- VFe₅C₂ in No. 4: r2SCAN (remark: doubtful) average distance from V to its 2 nearest neighbors 2.071 Å, average distance from Fe to its 2 nearest neighbors 2.044 Å
- Ag₄TaVP₂O₁₂ in No. 8: PBEsol average distance from V to its 2 nearest neighbors 1.686 Å, average distance from Ta to its 2 nearest neighbors 1.840 Å